Computed values

Within r²SCAN+rVV10 + harmonic transition-state theory on rescaled r²SCAN geometries and vibrations, interstitial S diffusion in RuO2 in No. 136 (direction of slowest transport, nearly the same in all directions) (remark: not checked against measurements; run without spin, though r2SCAN would give the crystal moments; a lower path may have been missed; most of the impurity would be trapped at vacancies, so a measured diffusivity would be lower) is found to have a log10 diffusivity (m²/s, T = 100 °C) of -28.3, a log10 diffusivity (m²/s, T = 400 °C) of -18.4, a log10 diffusivity (m²/s, T = 800 °C) of -13.8, a diffusion Ea (local Arrhenius slope, 400 °C) of 1.64 eV and a base-10 logarithm of the Arrhenius prefactor for diffusion in m²/s at 400 °C of -6.1.

Within DLPNO-CCSD(T)/CBS//B3LYP-D4 plus ωB97M-V/SMD solvation, the reaction of H3PO4 with Ga(NH2)2(NH3)(NHGa(NH2)2(NH3)) in water to give P(O)(OH)2(OGa(NH2)2(NH3)) and Ga(NH2)3(NH3) (in pure water, 1 M undissociated molecules, continuum solvation only) (remark: checked against only a few measurements) is found to have a reaction Gibbs energy ΔrG at 25 °C of -128.7 kJ/mol.

Within HSE06 on r²SCAN geometries, an O atom (bonded to 2 In and 1 Ga; 3.65 Å from the defect) at interstitial H (charge +1; as a hydroxyl; nearest metals Ga at 2.4 Å, Ga at 2.5 Å, Ga at 2.5 Å, Ga at 2.6 Å and In at 3.2 Å) in amorphous In-Ga-O with In:Ga = 1:1 (remark: such values missed their lab check; a learned potential made the glass) is found to have a ¹⁷O NMR quadrupolar coupling parameter C_Q of 5.57 MHz.

Cleavage through a sheet of Ta on Cu sites in the (100) plane of Cu in No. 225 (3.92 Ta atoms/nm² (1 per 4 primitive surface cells), charge-neutral supercell, cleaved between atomic layers 1.79 Å apart) was studied in PBEsol on rescaled r²SCAN geometries (remark: not checked against measurements), where its energy per unit cross-sectional area to cleave into two relaxed surfaces equals 3.98 J m⁻².

the reaction Ru(acac)2(CO)2* → Ru(CH3C(O)CC(CH3)O)(acac)(CO)2* + H* on Al-terminated RuAl(100) precovered with 14.9 Al per nm² (1.61 nm² cell, acac: acetylacetonate) was studied in harmonic transition-state theory on RPBE//rev-vdW-DF2 (remark: the program warned about an electronic state; an adsorbed state may be short-lived; the layer is metastable; may be too fast, as any rise to the separated fragments isn't counted; the reactant is unbound in this method, so this means little), where its log10(kf/s⁻¹) at 200 °C equals -3.4, its log10(kf/s⁻¹) at 300 °C equals -0.6 and its log10(kf/s⁻¹) at 400 °C equals 1.4.

V_O containing one H in amorphous Ga_1Sn_2Zn_4O_x (mean value over the sites) was studied in DD-PBE0 (remark: a learned potential made the glass; not checked against measurements), where its lowest single-hop barrier from metal-bound H to hydroxyl, charge state +1 equals 1.44 eV and its lowest barrier for a single H hop between metal atoms, charge state +1 equals 1.56 eV.

Within HSE06 hybrid DFT, Al_{Si}-Li_{i} in alpha-quartz SiO2 (charge +1, spin 1/2, about C1 symmetry, nucleus: O with 1 Si at 1.69 Å and 1 Al at 1.82 Å, with the most spin) (remark: HSE06, which gave the structure, may spread the hole too far) is found to have a Np↑ − Np↓ in the atom's PAW sphere of 0.620 electrons.

Within r2SCAN meta-GGA, a Zn atom (bonded to 4 O; 2.83 Å from the defect) at an O vacancy with one H 2.0 Å away (charge -1; as H on metal; the missing O was bonded to 2 Ga and 2 Zn; the metals nearest to the vacant site are Ga at 1.5 Å, Zn at 1.6 Å, Ga at 2.0 Å, Zn at 2.7 Å and Zn at 2.8 Å) in amorphous Ga-Zn oxide (Ga:Zn = 2:1) (remark: not checked against measurements; a learned potential made the glass; metals trap two of the electrons; without the cell's charged background, about 0.2 eV higher per unit of positive charge; with the core hole its sign may differ) is found to have a Zn 1s binding energy shift without final-state effects, relative to the Zn average in the defect-free film of 0.07 eV and a ΔEB(Zn 1s, initial state) with respect to the same site in the defect-free cell of 0.11 eV.

Within HISS, a regular Ge-Ge bond near the nitrided GeO2/Ge(001) interface (Ge side of interface 2, d = 1.1 Å) (remark: one site in one model; one charge is only metastable; its rebonding leaves an atom further out short of a bond; the same calculation in HSE06 missed its lab check) is found to have a (+1/0) charge transition level above the Ge VBM of -1.26 eV.

Within harmonic transition-state theory on r²SCAN+rVV10//rev-vdW-DF2, the reaction Mo(CH2CHCH2)Cp(CO)2* → Mo(CH2CHCH2)Cp(CO)* + CO* on Mo(321) precovered with 1.8 CH2CHCH2 per nm² (1.67 nm² cell) (remark: the same calculation in rev-vdW-DF2 missed its lab check on clean surfaces' barriers; the layer rearranges into a higher form than its reference, and a lower one may exist; an adsorbate's ring lies on the surface, and has nearly left its metal; the search may have missed a lower arrangement of the layer; may be too fast, as any rise to the separated fragments isn't counted) is found to have a log10(kf/s⁻¹) at 200 °C of 8.7, a log10(kf/s⁻¹) at 300 °C of 9.5 and a log10(kf/s⁻¹) at 400 °C of 10.1.

the reaction Ni(dmap)2* → Ni(CH3N(CH3)CH2C(CH3)O)(dmap)* + H* on Al/Ni-terminated NiAl(110) precovered with 12.2 Al per nm² (1.64 nm² cell, dmap: 1-dimethylamino-2-propoxide) was studied in r²SCAN+rVV10//rev-vdW-DF2 (remark: the same calculation in rev-vdW-DF2 missed its lab check on clean surfaces' barriers; the clean surface was searched harder than the layer; only an estimate, as no saddle converged; further bonds break past the saddle), where its transition-state destabilisation relative to the clean surface, both energies referenced to the gas (positive = less stable) equals 0.03 eV.

Within PBE0-D3(BJ)/SMD//B3LYP-D4, Si-Br cleavage in Si(SiH3)3-Br by F⁻ (halogen-etched Si cluster model, aqueous) (3 additional explicit H₂O, etchant at 1 mol L⁻¹, associative reaction path) (remark: this method missed its lab check; the change with temperature is unreliable; rough, as its top isn't a saddle) is found to have a log₁₀(k_TST/s⁻¹) per bond (80 °C, [etchant] = 1 M) of 5.5.

An ordered monolayer of the phosphonic acid C7H9O3P (R-PO(OH)2 → RPO3H* + H*, R = benzyl, H* on a surface anion) on bare (0001)-oriented α-Al2O3 substrate was studied in BEEF-vdW on rev-vdW-DF2 geometries (remark: this kind of calculation missed its lab check; at one density or more, protons moved, so the layer isn't quite the equation's product; at one density or more, the molecules pull a cation off the surface, and may etch it; at one density or more, includes a rearrangement of the surface), where its grafting density σ with minimum energy per molecule (σ = 2.56, 3.41 or 5.11) equals 2.56 molecules/nm².

Within HSE06 hybrid DFT, interstitial H near the interface of Si3N4 on Si(111) (0.6 Å into the amorphous Si3N4 from interface 1, bonded to 1 N at charge +1, bonded to 1 Si at charge -1) (remark: one site in one model; its depth differs with its charge) is found to have a net spin polarization N↑ − N↓ in charge state +1 of 0.00 Bohr magnetons, a shortest bond distance from the H atom, to a neighbouring N, charge state +1 of 1.013 angstrom and an IAO charge of the H atom, charge state +1 of 0.32 e.

Within harmonic transition-state theory on optB88-vdW//rev-vdW-DF2, the conversion of surface-bound SiH4 to surface-bound SiH3 and one H adatom on Ir(111) with acac preadsorbed at an areal density of 1.9 nm⁻² (1.61 nm² cell, acac: acetylacetonate) (remark: the same calculation in rev-vdW-DF2 missed its lab check on clean surfaces' barriers; the path may rise further; any barrier to entering the layer is left out; only an estimate, as no saddle converged) is found to have a log10(sr) at 300 °C, with sr the reactive sticking coefficient without blocking by the layer of -1.4.

Within r²SCAN+rVV10, an unsupported (100) nanosheet comprising 6 cationic layers of orthorhombic Pca21-Hf0.5Zr0.5O2 (polar axis along c, alternating Hf and Zr planes, 2 H2O adsorbed per 26 Å² surface cell on each side) (remark: not checked against measurements) is found to have a mean d(M–O_2c) at the P⁻ surface of 2.01 angstrom and an average Bader charge of 2-fold cation-coordinated oxygen at the negatively polarized surface of -1.26 e.

Within r²SCAN with HSE06 band edges, the point defect Bi_{Ge} in tetragonal GeO2 (dopant-favourable growth limit, (Δμ_Bi, Δμ_Ge) = (-1.87, -3.25) eV with respect to the elements) (remark: not checked against measurements) is found to have a defect formation energy at the valence band maximum (q = +1) of 0.88 eV, a defect formation energy at the valence band maximum (q = 0) of 3.62 eV, a defect formation energy at the valence band maximum (q = -1) of 6.71 eV and an energy of defect formation with the Fermi level at the gap centre of 2.75 eV.

an unsupported (111) nanosheet comprising 6 cationic layers of orthorhombic Pca21-HfO2 (polarization along c, 1 OH⁻ added on the face P points toward and 1 H⁺ on the face it points away from, 2 Gd replacing Hf with 1 O vacancy per 45 Å² cell, dopants in the first cation layer of the face P points toward) was studied in LDA on r²SCAN+rVV10 geometries (remark: not checked against measurements; includes a lasting rearrangement of the host), where its ΔE_sol (host + bixbyite Gd2O3 → doped host + monoclinic HfO2) equals -1.028 eV per Gd.

Within r²SCAN+rVV10, the Ag monomer at an A step (square microfacet) on Zr(0001) (remark: this method missed its lab check on metal adatoms; the slab's magnetism may be an artefact) is found to have an adsorption energy at the base of the step, with respect to an isolated atom (negative means binding) of -3.673 eV.

Within DFT (PBEsol), layered hexagonal Al0.75Sc0.25N kept flat, O substituting on 6.25% of the anion sites, with vacancies on 2.08% of the cation sites compensating (εxx = εyy = +2% referred to the wurtzite phase's (0001) plane, one SQS realization, Al35Sc12N45O3) (remark: not checked against measurements) is found to have an energy above the wurtzite film of 125.7 meV per formula unit.

the second transition state in the aqueous oxidation of the Ge-Ge bond of Ge(OGeH3)2(GeH3)-GeH3 (a cluster model of germanium under its native oxide) by HO2⁻ (3 further explicit waters, etchant at 1 mol/L, multistep oxidation; at this point: Ge-O forms, Ge-Ge breaks and O-O breaks) was studied in ωB97M-V/SMD//B3LYP-D4, where its WBI(Ge–Ge_leaving) equals 0.59, its IAO atomic charge at the Ge centre equals 1.07 e and its IAO partial charge of the leaving germanium atom equals 0.15 e.

Within ωB97M-V//ωB97X-D3(BJ), the formation of IrOCl3 and N2 from IrCl3 and N2O by gas-phase O-atom transfer (remark: this method missed its lab check on activation energies; strong spin-orbit coupling is left out; a far lower saddle may exist) is found to have an enthalpy barrier at 298 K with respect to the free reactants on the singlet potential energy surface of 76.6 kJ/mol.

Within r2SCAN meta-GGA, a Ga atom (bonded to 5 O; 3.41 Å from the defect) at an O vacancy (charge +2; the missing O was bonded to 1 In and 2 Ga; nearest metals In at 1.9 Å, Ga at 2.2 Å, Ga at 2.7 Å, Ga at 3.4 Å and Ga at 3.5 Å) in amorphous phase of In-Ga-Zn-O with 3:2:1 cation stoichiometry (remark: such values missed their lab check; a learned potential made the glass; includes a lasting rearrangement of the glass) is found to have a nuclear quadrupole coupling constant C_Q of ⁷¹Ga of -19.2 MHz and an EFG asymmetry parameter η of 0.51.

Within transition-state theory on PBEsol with r²SCAN+rVV10's prefactor, a Si monomer on Pt(100) (remark: the same calculation in r2SCAN+rVV10 missed its lab check on barriers) is found to have a jump rate per path along the easiest diffusion direction at 25 °C of 3e-14 s⁻¹, a jump rate per path along the easiest diffusion direction at 100 °C of 6.2e-09 s⁻¹, a jump rate per path along the easiest diffusion direction at 250 °C of 0.0072 s⁻¹ and a jump rate per path along the easiest diffusion direction at 400 °C of 16 s⁻¹.